Relaxed structures from a DFT study of Ti on Si's site at the Si core of the 90° Shockley partial in SiC (F-43m)

They can include metastable forms and reference structures, such as a clean host or a free molecule. Learned potentials proposed many of the starting structures, and made any amorphous part.

The defect in the dipole's cell (C288Si287Ti, charge +2), relaxed in r2SCAN:
576
Lattice="15.0888 -15.1411 0.0158 16.9147 15.1411 -0.0209 0 0 12.3218" pbc="T T T"
C 8.444 -7.885 0.014
C 13.824 -7.882 0.006
Si 15.608 -7.252 0.006
Si 20.909 -7.248 0.006
C 15.645 -5.362 0.008
C 20.929 -5.379 0.01
Si 22.702 -4.782 0.026
Si 6.613 -4.708 0.007
Si 12.091 -4.719 0.005
Si 17.433 -4.732 0.007
C 22.754 -2.899 0.026
C 27.85 -2.915 0.005
C 12.189 -2.822 0.006
C 17.537 -2.844 0.005
Si 14.031 -2.2 0.007
C 7.909 -0.326 0.013
C 14.274 -0.313 0.008
C 16.27 2.212 0.002
C 27.271 2.157 0.001
C 11.05 2.338 0.01
Si 18.078 2.843 -0.003
Si 12.82 2.9 0.011
C 18.152 4.734 0.002
C 23.549 4.68 0.026
C 12.862 4.763 0.012
Si 25.352 5.325 0.002
Si 9.351 5.4 -0.001
Si 14.63 5.379 0.007
Si 19.951 5.353 0.004
C 9.343 7.247 0.004
C 14.638 7.256 0.008
C 19.97 7.255 0
Si 11.109 7.858 0.024
Si 16.404 7.889 0
Si 21.759 7.882 0.003
C 11.085 9.718 0.05
C 16.371 9.779 -0.007
C 21.741 9.794 -0.008
Si 12.831 10.358 0.005
Si 18.135 10.41 -0.011
Si 6.061 0.409 0.08
Si 10.913 0.499 0.138
Si 23.544 2.753 0.064
Si 24.525 -2.322 0.171
C 25.059 -0.499 0.605
C 26.594 -0.493 1.312
Si 8.796 0.527 1.329
C 13.058 -12.935 1.538
Si 14.814 -12.292 1.541
C 14.741 -10.405 1.543
C 20.032 -10.357 1.533
Si 11.131 -9.807 1.549
Si 16.504 -9.765 1.544
C 11.131 -7.889 1.546
C 16.493 -7.882 1.545
C 21.777 -7.874 1.545
Si 12.93 -7.255 1.548
Si 18.262 -7.246 1.546
C 18.293 -5.367 1.546
C 7.556 -5.302 1.546
Si 9.377 -4.683 1.522
Si 14.773 -4.729 1.55
Si 20.068 -4.749 1.549
C 20.149 -2.868 1.543
C 3.837 -2.815 1.546
C 9.429 -2.754 1.482
Si 11.341 -2.166 1.54
Si 16.696 -2.204 1.544
C 22.17 -0.382 1.49
C 16.927 -0.318 1.53
Si 18.758 0.312 1.501
Si 30.18 0.313 1.496
C 3.265 2.234 1.525
C 13.64 2.221 1.549
C 18.957 2.199 1.53
C 8.447 2.333 1.507
Si 26.269 2.724 1.548
Si 20.794 2.803 1.534
Si 4.976 2.926 1.53
Si 15.425 2.852 1.545
C 15.494 4.737 1.546
C 20.846 4.708 1.542
C 26.245 4.664 1.535
Si 6.697 5.418 1.522
Si 17.276 5.368 1.542
C 17.292 7.26 1.541
C 22.669 7.25 1.546
Si 13.751 7.876 1.55
Si 19.073 7.888 1.539
C 13.718 9.752 1.548
C 19.047 9.788 1.532
Si 15.467 10.396 1.534
Si 20.826 10.423 1.531
C 15.38 12.283 1.517
Si 17.117 12.929 1.513
C 16.91 14.822 1.493
Si 23.549 -7.285 1.556
Si 7.547 -7.242 1.557
C 12.966 -5.352 1.551
C 23.544 -5.441 1.563
Si 25.294 -4.834 1.627
C 14.875 -2.836 1.553
Si 21.925 -2.271 1.556
Si 26.968 -2.328 1.552
Si 5.621 -2.16 1.561
C 5.334 -0.266 1.605
C 11.725 -0.299 1.599
Si 13.493 0.335 1.563
Si 3.478 0.354 1.553
Si 10.207 2.958 1.551
C 10.22 4.799 1.55
Si 22.654 5.323 1.565
Si 11.993 5.387 1.554
C 11.991 7.246 1.561
C 25.266 -2.992 1.716
C 24.385 2.106 1.655
Si 23.92 0.232 1.869
Si 8.609 -2.118 3.045
C 9.124 -0.285 2.978
C 29.286 -0.336 2.998
Si 21.339 0.268 3.02
Si 27.402 0.264 2.956
Si 7.574 2.973 3.041
Si 14.468 12.916 3.049
C 15.716 -12.926 3.079
Si 17.457 -12.278 3.085
C 12.052 -10.424 3.084
C 17.395 -10.399 3.083
Si 13.833 -9.781 3.083
Si 19.145 -9.749 3.083
C 8.444 -7.889 3.094
C 13.824 -7.886 3.086
C 19.132 -7.883 3.085
Si 15.607 -7.253 3.086
Si 20.895 -7.264 3.086
Si 10.239 -7.241 3.086
C 15.645 -5.364 3.088
C 20.904 -5.412 3.089
C 10.262 -5.313 3.08
Si 22.671 -4.841 3.095
Si 6.657 -4.651 3.09
Si 12.084 -4.71 3.093
Si 17.432 -4.733 3.087
C 22.677 -3.017 3.091
C 27.853 -2.902 3.099
C 12.166 -2.807 3.107
C 17.533 -2.846 3.085
C 6.655 -2.671 3.085
Si 2.867 -2.205 3.076
Si 14.025 -2.194 3.098
Si 19.325 -2.222 3.081
C 2.622 -0.31 3.06
C 14.282 -0.309 3.116
C 19.541 -0.335 3.06
Si 0.818 0.325 3.054
Si 16.1 0.325 3.089
Si 10.887 0.351 3.131
C 11.018 2.239 3.078
C 16.28 2.212 3.083
C 21.657 2.156 3.097
C 27.246 2.162 3.059
C 5.824 2.356 3.066
Si 18.086 2.84 3.076
Si 29.032 2.818 3.053
Si 12.796 2.86 3.089
C 12.847 4.737 3.091
C 18.158 4.734 3.08
C 23.546 4.679 3.126
C 7.578 4.815 3.056
Si 25.353 5.321 3.084
Si 9.345 5.411 3.084
Si 14.621 5.365 3.087
Si 19.957 5.354 3.082
C 14.63 7.245 3.087
C 9.34 7.258 3.088
C 19.978 7.262 3.078
Si 11.11 7.853 3.106
Si 16.398 7.882 3.081
Si 21.773 7.897 3.082
C 11.094 9.702 3.131
C 16.363 9.77 3.074
C 21.767 9.826 3.071
Si 12.83 10.36 3.094
Si 18.126 10.402 3.069
C 18.03 12.294 3.055
Si 6.02 0.51 3.203
Si 23.533 2.754 3.184
Si 24.358 -2.346 3.268
C 23.844 -0.513 3.732
Si 8.109 0.52 4.279
C 22.304 -0.502 4.406
C 26.738 -0.381 4.543
C 13.039 -12.939 4.615
Si 14.802 -12.297 4.618
C 14.735 -10.409 4.624
C 20.028 -10.359 4.63
Si 11.15 -9.786 4.627
Si 16.499 -9.768 4.623
C 11.142 -7.878 4.624
C 16.489 -7.885 4.627
C 21.777 -7.872 4.627
Si 12.936 -7.25 4.627
Si 23.548 -7.275 4.643
Si 7.545 -7.244 4.634
Si 18.258 -7.249 4.626
C 12.972 -5.352 4.628
C 18.288 -5.374 4.628
C 23.546 -5.425 4.648
C 7.552 -5.308 4.629
Si 20.062 -4.763 4.628
Si 9.368 -4.676 4.63
Si 14.776 -4.729 4.629
C 20.135 -2.891 4.625
C 3.808 -2.836 4.611
C 14.882 -2.839 4.633
C 9.405 -2.743 4.636
Si 21.908 -2.327 4.614
Si 26.963 -2.272 4.629
Si 5.573 -2.157 4.61
Si 16.697 -2.204 4.627
C 5.152 -0.288 4.637
C 16.927 -0.318 4.628
Si 3.407 0.338 4.614
Si 18.737 0.315 4.607
Si 30.148 0.309 4.558
C 3.251 2.23 4.609
C 13.635 2.221 4.631
C 18.944 2.204 4.62
C 8.436 2.327 4.561
Si 15.424 2.848 4.624
Si 20.774 2.817 4.622
Si 26.34 2.804 4.634
Si 4.969 2.92 4.61
Si 10.196 2.911 4.611
C 15.492 4.734 4.625
C 20.838 4.717 4.627
C 26.281 4.708 4.618
C 10.215 4.771 4.617
Si 22.647 5.334 4.647
Si 6.695 5.416 4.602
Si 11.986 5.376 4.632
Si 17.275 5.363 4.621
C 11.988 7.238 4.642
C 17.29 7.254 4.62
C 22.665 7.254 4.627
Si 13.749 7.869 4.629
Si 19.07 7.881 4.618
C 13.718 9.742 4.627
C 19.038 9.777 4.609
Si 15.463 10.394 4.613
Si 20.814 10.411 4.607
C 15.371 12.284 4.596
Si 17.107 12.927 4.59
C 16.884 14.822 4.563
Si 25.303 -4.823 4.686
C 25.281 -2.973 4.74
Si 11.301 -2.16 4.665
C 11.589 -0.274 4.717
Si 13.443 0.341 4.663
C 24.559 2.14 4.739
Si 24.99 0.258 4.952
C 7.798 -0.288 5.967
Si 21.512 0.259 6.05
Si 8.318 -2.149 6.1
C 2.59 -0.318 6.148
C 19.628 -0.338 6.107
C 29.367 -0.34 6.119
Si 0.789 0.323 6.14
Si 27.569 0.263 6.077
Si 6.027 0.364 6.114
C 21.688 2.156 6.139
C 5.872 2.256 6.129
Si 29.043 2.828 6.149
Si 7.586 2.95 6.101
C 7.576 4.797 6.133
Si 18.125 10.401 6.147
C 18.028 12.292 6.136
Si 14.473 12.906 6.138
C 15.706 -12.926 6.16
Si 17.447 -12.275 6.153
C 12.056 -10.417 6.169
C 17.394 -10.394 6.164
Si 13.835 -9.777 6.167
Si 19.143 -9.734 6.159
C 8.444 -7.888 6.174
C 13.824 -7.883 6.168
C 19.138 -7.867 6.167
Si 15.607 -7.252 6.168
Si 10.242 -7.248 6.165
Si 20.907 -7.248 6.168
C 15.645 -5.362 6.171
C 20.929 -5.379 6.172
C 10.273 -5.333 6.156
Si 22.702 -4.783 6.187
Si 6.601 -4.713 6.162
Si 12.091 -4.719 6.17
Si 17.433 -4.732 6.169
C 22.755 -2.899 6.187
C 27.849 -2.916 6.166
C 6.523 -2.814 6.15
C 12.189 -2.823 6.176
C 17.537 -2.844 6.167
Si 2.865 -2.211 6.152
Si 14.031 -2.199 6.174
Si 19.337 -2.22 6.158
C 14.279 -0.314 6.184
Si 16.086 0.323 6.164
C 16.272 2.21 6.166
C 27.27 2.156 6.163
C 11.065 2.343 6.163
Si 18.078 2.841 6.159
Si 23.544 2.752 6.225
Si 12.823 2.9 6.169
C 18.151 4.732 6.163
C 23.549 4.679 6.187
C 12.864 4.763 6.172
Si 19.949 5.349 6.165
Si 25.352 5.324 6.162
Si 9.346 5.397 6.153
Si 14.63 5.378 6.167
C 9.34 7.246 6.162
C 19.966 7.249 6.161
C 14.635 7.254 6.168
Si 11.107 7.857 6.184
Si 16.4 7.885 6.16
Si 21.755 7.877 6.163
C 11.083 9.717 6.21
C 16.363 9.772 6.154
C 21.731 9.782 6.15
Si 12.83 10.356 6.166
Si 24.525 -2.322 6.332
Si 10.907 0.5 6.301
C 25.06 -0.499 6.766
Si 8.774 0.511 7.319
C 26.594 -0.493 7.474
C 9.399 -2.736 7.619
C 8.449 2.329 7.618
Si 4.975 2.921 7.637
C 13.056 -12.936 7.702
Si 14.812 -12.293 7.702
C 14.74 -10.406 7.706
C 20.034 -10.366 7.692
Si 11.131 -9.808 7.71
Si 16.503 -9.765 7.704
C 11.131 -7.889 7.708
C 16.492 -7.883 7.707
C 21.778 -7.883 7.706
Si 12.93 -7.256 7.71
Si 23.549 -7.288 7.716
Si 7.545 -7.245 7.715
Si 18.261 -7.246 7.708
C 12.966 -5.353 7.713
C 18.293 -5.368 7.709
C 23.544 -5.444 7.724
C 7.55 -5.31 7.699
Si 20.068 -4.75 7.711
Si 9.366 -4.674 7.672
Si 14.772 -4.73 7.712
C 20.15 -2.868 7.705
C 3.816 -2.83 7.701
C 14.876 -2.837 7.717
Si 21.925 -2.271 7.717
Si 26.968 -2.329 7.714
Si 5.594 -2.193 7.694
Si 11.325 -2.154 7.7
Si 16.696 -2.204 7.707
C 22.171 -0.382 7.651
C 5.25 -0.305 7.652
C 16.928 -0.319 7.696
Si 3.409 0.346 7.661
Si 13.474 0.333 7.736
Si 18.758 0.311 7.664
Si 30.174 0.312 7.667
C 3.26 2.23 7.677
C 13.635 2.22 7.712
C 18.956 2.198 7.693
Si 26.269 2.724 7.71
Si 15.421 2.85 7.708
Si 20.793 2.802 7.696
Si 10.202 2.959 7.688
C 15.491 4.735 7.707
C 20.845 4.707 7.704
C 26.245 4.663 7.697
C 10.218 4.801 7.704
Si 22.653 5.321 7.726
Si 6.701 5.408 7.673
Si 11.991 5.387 7.71
Si 17.273 5.365 7.703
C 11.99 7.246 7.721
C 22.667 7.247 7.707
C 17.289 7.256 7.701
Si 13.75 7.875 7.71
Si 19.069 7.882 7.699
C 13.717 9.751 7.71
C 19.039 9.78 7.691
Si 15.465 10.394 7.695
Si 20.815 10.41 7.687
C 15.376 12.281 7.681
Si 17.112 12.927 7.676
C 16.9 14.822 7.671
Si 25.294 -4.835 7.788
C 11.703 -0.29 7.779
C 24.384 2.106 7.816
C 25.266 -2.994 7.877
Si 23.92 0.231 8.029
C 8.975 -0.27 9.036
Si 27.402 0.264 9.12
Si 5.786 0.514 9.137
C 15.723 -12.924 9.242
Si 17.462 -12.273 9.237
C 12.052 -10.423 9.247
C 17.399 -10.399 9.244
Si 13.833 -9.781 9.245
Si 19.149 -9.753 9.241
C 13.824 -7.887 9.247
C 19.135 -7.888 9.247
Si 15.607 -7.254 9.247
Si 20.898 -7.269 9.247
Si 10.237 -7.238 9.244
C 15.646 -5.366 9.249
C 10.256 -5.305 9.234
Si 6.652 -4.668 9.241
Si 17.432 -4.733 9.248
C 17.534 -2.848 9.247
C 6.642 -2.696 9.226
Si 2.878 -2.207 9.237
Si 19.326 -2.223 9.242
Si 8.573 -2.123 9.188
C 2.659 -0.304 9.235
C 19.543 -0.335 9.221
C 29.285 -0.337 9.166
Si 0.824 0.329 9.224
Si 21.34 0.268 9.181
C 16.276 2.211 9.245
C 27.246 2.162 9.222
C 5.833 2.329 9.21
C 10.997 2.25 9.232
Si 18.083 2.84 9.238
Si 29.033 2.819 9.216
Si 7.608 2.944 9.166
Si 12.784 2.862 9.243
C 18.156 4.734 9.241
C 7.58 4.791 9.215
Si 25.352 5.321 9.245
Si 9.349 5.405 9.242
Si 14.619 5.366 9.246
Si 19.955 5.353 9.243
C 14.63 7.246 9.248
C 9.338 7.253 9.249
C 19.976 7.261 9.239
Si 16.398 7.882 9.241
Si 21.77 7.893 9.242
C 16.365 9.772 9.236
C 21.763 9.821 9.229
Si 18.128 10.404 9.229
C 18.038 12.299 9.218
Si 14.469 12.916 9.213
C 8.443 -7.889 9.254
C 20.905 -5.416 9.251
Si 22.672 -4.843 9.257
Si 12.081 -4.707 9.251
C 22.677 -3.019 9.253
C 27.853 -2.902 9.262
C 12.157 -2.805 9.264
Si 14.02 -2.194 9.258
C 14.275 -0.309 9.28
Si 16.096 0.324 9.252
Si 10.793 0.373 9.275
C 21.657 2.155 9.258
Si 23.533 2.754 9.346
C 12.843 4.738 9.25
C 23.546 4.678 9.288
Si 11.11 7.851 9.267
C 11.093 9.701 9.293
Si 12.83 10.359 9.255
Si 24.358 -2.347 9.429
C 23.844 -0.514 9.893
Ti 7.853 0.466 10.516
C 22.304 -0.502 10.567
C 26.736 -0.381 10.705
Si 30.155 0.311 10.723
C 8.44 2.348 10.743
C 16.903 14.825 10.733
C 13.044 -12.938 10.777
Si 14.809 -12.296 10.78
C 14.737 -10.408 10.785
C 20.04 -10.365 10.788
Si 11.149 -9.784 10.787
Si 16.502 -9.768 10.785
C 11.141 -7.875 10.783
C 16.49 -7.886 10.787
C 21.782 -7.88 10.788
Si 18.259 -7.251 10.786
Si 23.551 -7.277 10.805
Si 7.545 -7.244 10.794
Si 12.935 -7.25 10.786
C 12.971 -5.352 10.786
C 18.288 -5.375 10.789
C 23.546 -5.427 10.81
C 7.551 -5.307 10.788
Si 20.062 -4.764 10.788
Si 25.304 -4.823 10.847
Si 9.366 -4.677 10.786
Si 14.775 -4.73 10.789
C 20.136 -2.892 10.786
C 3.841 -2.809 10.774
C 14.881 -2.841 10.79
C 9.397 -2.737 10.788
Si 21.908 -2.328 10.775
Si 26.962 -2.272 10.791
Si 5.63 -2.19 10.766
Si 11.289 -2.163 10.817
Si 16.697 -2.205 10.787
C 5.404 -0.264 10.769
C 16.928 -0.319 10.786
Si 13.425 0.347 10.812
Si 18.738 0.315 10.767
Si 3.453 0.376 10.77
C 3.273 2.242 10.768
C 13.621 2.224 10.789
C 18.944 2.204 10.781
Si 15.419 2.85 10.783
Si 20.774 2.817 10.783
Si 26.34 2.804 10.795
Si 4.987 2.925 10.785
Si 10.197 2.917 10.772
C 15.49 4.736 10.786
C 20.838 4.718 10.788
C 26.28 4.709 10.78
C 10.218 4.776 10.781
Si 22.647 5.334 10.808
Si 6.707 5.408 10.765
Si 11.989 5.379 10.793
Si 17.275 5.366 10.782
C 11.989 7.24 10.804
C 17.293 7.259 10.781
C 22.665 7.255 10.788
Si 13.751 7.871 10.79
Si 19.074 7.886 10.779
C 13.721 9.744 10.789
C 19.048 9.789 10.77
Si 15.467 10.397 10.774
Si 20.828 10.419 10.768
C 15.379 12.288 10.758
Si 17.118 12.931 10.755
C 25.28 -2.973 10.902
C 11.525 -0.269 10.861
C 24.559 2.14 10.901
Si 24.989 0.258 11.113
Si 21.512 0.259 12.211
Si 27.569 0.263 12.237
C 15.721 -12.924 12.319
Si 17.46 -12.273 12.329
C 12.056 -10.415 12.328
C 17.4 -10.394 12.324
Si 13.835 -9.777 12.328
Si 19.149 -9.735 12.325
C 19.14 -7.868 12.325
Si 10.242 -7.248 12.325
C 10.272 -5.332 12.316
C 6.552 -2.799 12.322
Si 2.897 -2.202 12.321
Si 8.37 -2.18 12.308
Si 19.337 -2.22 12.317
C 2.685 -0.305 12.311
C 19.629 -0.338 12.266
C 29.367 -0.339 12.277
Si 0.827 0.33 12.299
Si 16.086 0.325 12.317
C 21.688 2.157 12.299
C 5.883 2.272 12.314
Si 29.044 2.83 12.309
Si 7.604 2.958 12.295
C 7.582 4.801 12.307
C 18.05 12.306 12.297
Si 14.475 12.908 12.299
